First-principles data

With r2SCAN-D4//rev-vdW-DF2, we obtain for gaseous BiC4H10 in the saturated vapor over solid Bi2(Et)4 (crystal of discrete molecules packed in P21/c, 2 f.u. in the primitive cell) (remark: the same calculation in rev-vdW-DF2 missed its lab check on differences between like compounds; melting and decomposition are ignored; this method overstates metal-organics' vapor pressures, on average over tenfold) a mole fraction (at the temperature where the vapor pressure is 1 Torr) of 2.8e-08.

With PBE0-D4//rev-vdW-DF2, we obtain for gaseous LaC14H19O in the saturated vapor over solid La2(OtBu)2(C5H5)4 (molecular crystal, space group P21/c, 2 formula units per primitive cell, hypothetical packing copied from the Er analogue) (remark: the same calculation in rev-vdW-DF2 missed its lab check on differences between like compounds; melting and decomposition are ignored; this method overstates metal-organics' vapor pressures, on average over tenfold; a very soft mode may overstate the entropy and pressure) a mole fraction (at the temperature where the vapor pressure is 1 Torr) of 0.019.